DFT results

We ran r2SCAN+U shifted to the HSE06 gap on CaGe2VO7 (space group C2) and found that its refractive index at 589 nm at 40° to the c axis is 1.94, its refractive index n along [010] at λ = 589 nm is 1.95 and its n(589 nm) at 31° from the a axis is 2.03.